[r2SCAN meta-GGA] orthorhombic KHgVO4 (#63): B0 = 50 GPa
[r²SCAN+U] trigonal LiMnFeF6 (#150): magnetic moment = 0.0 Bohr magnetons per atom